DFT results

Q: What does r2SCAN meta-GGA give for monoclinic MgAlGeN3 (P2_1)?
A: The volume is 11.3 Å³ per atom.